Computed values

With HSE06, we obtain for a Si dopant on a N site (site 1 of 3) in monoclinic Ba5 Cr1 N5 (No. 12) (site fraction 1/20) a substitution energy E_sub of 2.27 eV.